Calculated properties

| Crystal | Case | Theory | Remark | Si 2p3/2 core ionization energy (relative to the vacuum level of the surface with no adsorbate, calibrated using one experimental peak) [eV] | E_B(Si 2p3/2) − E_B(substrate Si 2p3/2) [eV] | Initial-state contribution to the substrate-referenced silicon 2p3/2 binding-energy shift [eV] | Final-state (screening) contribution to the Si 2p3/2 binding energy shift from the substrate line [eV] |
|---|---|---|---|---|---|---|---|
| bare Si(111), with adatoms and rest atoms (2×2) | surface Si atom (bonded to 3 Si, and to N of the adsorbate; 1.1 Å below the adsorbate-free surface's top heavy atom) beside intact adsorbed pyridine, coverage 0.65 per nm² | r²SCAN ΔSCF on r²SCAN+rVV10 geometries | the real surface's full reconstruction is left out | 104.82 | 0.74 | 0.52 | 0.22 |